| Crystal | Space group | System | Functional | Remark | Substitutional energy [eV] |
|---|---|---|---|---|---|
| CuIn | No. 12 | Pb substitutional on In (next to 6 Cu and 6 In), 1/15 substitution | PBEsol | - | 0.84 |
| double perovskite Sr₂AlTaO₆ | No. 225 | Rb substitutional on Sr, 1/8 substitution | MACE-MPA-0 (machine-learned potential) | - | 4.19 |
| Ni3Ti-type TiPd₃ | - | Mo substitutional on Ti (site 2 of 2), 1/12 substitution | PBEsol | - | 3.08 |
| Si₄CGe₃ | No. 115 | Sn substitutional on Ge (site 1 of 2), 1/12 substitution | r2SCAN | - | 1.12 |
| Ti₅Ge₃ | No. 193 | Nb substitutional on Ti (8-fold site), 1/20 substitution | PBEsol | - | 0.39 |
| HfTaS₂Se₂ | No. 156 | P substitutional on S (next to 3 Hf), 1/8 substitution | optB88-vdW | doubtful: it includes the strain energy of another functional's geometry | 2.23 |
| BaSrAg2P2 | P-3m1 | Ge substituting for P, 1 in 8 | PET-OMat-S+D3(BJ) (machine-learned potential) | - | 1.24 |
| CaMgIn | No. 139 | Ag substitutional on Mg, 1/10 substitution | HSE06 | - | 0.05 |
| Ca2Ni3GaSi4 | C222 | Co substituting for Ni (4-fold site), 1 in 9 | PBEsol | doubtful: it relaxed to a cell whose proportions differ from the given one's by over 8% | 0.38 |
| Zr₂MoSi₂ | No. 127 | C substitutional on Si, 1/12 substitution | r2SCAN+SOC | - | 1.99 |
| ZrAg₂ | No. 139 | Ta substitutional on Zr, 1/9 substitution | r2SCAN | - | 1.76 |
| GeS₂ | No. 122 | Rh substitutional on Ge, 1/10 substitution | r2SCAN | - | 1.98 |
| Pd₉CuBi₂ | No. 123 | Sb substitutional on Bi, 1/4 substitution | vdW-DF3-opt2 | doubtful: it includes the strain energy of another functional's geometry | -0.48 |
| Ta₂CrB₂ | No. 127 | Ti substitutional on Cr, 1/6 substitution | r2SCAN | - | 0.03 |
| Ba₃ZnN₂O | No. 123 | As substitutional on N, 1/8 substitution | LDA | doubtful: it includes the strain energy of another functional's geometry | 0.47 |
| Sc₄C₃ | No. 220 | Te substitutional on Sc, 1/16 substitution | r2SCAN | - | 4.79 |
| Mg2HgS3 | Fdd2 | In substituting for Hg, 1 in 4 | PBEsol | - | 0.15 |
| AgNO₃ | No. 167 | Cu substitutional on Ag, 1/6 substitution | MACE-MPA-0+D3(BJ) (machine-learned potential) | - | 0.11 |
| HfZr₃NbS₁₀ | No. 156 | Sb substitutional on S (site 7 of 10), 1/30 substitution | PET-OMat-S (machine-learned potential) | doubtful: it includes the strain energy of another functional's geometry | 3.19 |
| Ba₂Pd₄Sn₃Bi | No. 115 | Cd substitutional on Sn (4-fold site), 1/9 substitution | PBEsol | - | 0.54 |
| ZrS2I2 | - | Se substituting for I in a sheet, 1 in 12 | r2SCAN | - | 1.46 |
| TiTaRu₂ | No. 65 | Fe substitutional on Ru (site 1 of 2), 1/12 substitution | SevenNet-0 (machine-learned potential) | - | 0.58 |
| TiHf2TaSe8 | P2/m | V substituting for Hf (site 1 of 2), 1 in 4 | r2SCAN+D3(BJ) | - | 2.19 |
| Sn₈GeSi₇ | No. 81 | In substitutional on Sn (site 2 of 4), 1/16 substitution | HSE06 | doubtful: it includes the strain energy of another functional's geometry | 0.42 |
| Hf₃Ta₄NbC₈ | No. 10 | Sc substitutional on Ta (site 1 of 3), 1/8 substitution | PBEsol | - | -0.25 |
| GeHfO₃ | No. 160 | vanadium substitutional on Hf, 1/9 substitution | HSE06 | - | 3.51 |
| Ti₆MoCo₅ | No. 71 | Hf substitutional on Ti (8-fold site), 1/12 substitution | OFR2 | doubtful: it includes the strain energy of another functional's geometry | 0.21 |
| AgCu₂PS₄ | No. 121 | Mn substitutional on Cu, 1/8 substitution | MACE-MPA-0+D3(BJ) (machine-learned potential) | - | -0.18 |
| Ti3Pt | Pm-3n | Ca substituting for Pt, 1 in 8 | SevenNet-0 (machine-learned potential) | - | 5.46 |
| Sc3Ru2Ni | P4/mmm | Mn substituting for Ni, 1 in 4 | r2SCAN+rVV10 | - | 0.79 |
| Ba₄As | No. 166 | Rb substitutional on Ba (12-fold site), 1/28 substitution | r2SCAN+SOC | doubtful: it includes the strain energy of another functional's geometry | 0.02 |
| VNiP | No. 189 | Ag substitutional on Ni, 1/9 substitution | MACE-MPA-0 (machine-learned potential) | - | 2.83 |